Computed values

Crystal, Case, Functional, Remark, "Core-level Hf 4f7/2 binding energy (from the vacuum level of the adsorbate-free surface, calibrated to one measured line) [eV]"
pristine monoclinic HfO2(-111), "surface Hf atom (bonded to 6 O, and to N of the adsorbate; 0.8 Å below the adsorbate-free surface's top heavy atom) beside intact adsorbed SiH3(NiPr2), coverage 0.76 per nm²", HSE06 ΔSCF on r2SCAN+rVV10 geometries, "its lab check passed, but had no case like this; its calibration, in a metal, may not carry over; at best metastable, as a reacted form is lower; less sure for a transition metal in a compound", 21.52